First-principles data

With BEEF-vdW, we obtain for HfSb (Cmcm) (remark: doubtful: it includes the strain energy of another functional's geometry) a ΔHf of -0.48 eV/atom.
With DFT-PBEsol, we obtain for HgIn2Se4 (I-4) a ΔHf of -0.43 eV/atom.
With LAK, we obtain for ZrTiPd2 (P4/mmm) a ΔHf of -0.45 eV/atom.
Calculations on TaTi3C2V2 (Pmm2) with MS0 yield a ΔHf of 0.19 eV/atom.